Simulation summary

formula, symmetry, case, method, remark, "change in relaxed work of separation per Se atom (bulk-to-surface segregation energy, negative if embrittling) [eV]", relative change in relaxed work of separation with respect to the pure crystal [%]
cubic aluminium, Fm-3m, "decohesion at a (111) layer of selenium atoms substituting for aluminum, 3.63 Se per nm² or 1 per 4 primitive cells of the plane, neutral cell, cut between atomic planes 2.30 Å apart", r²SCAN, this method missed its lab check, -2.07, -63.9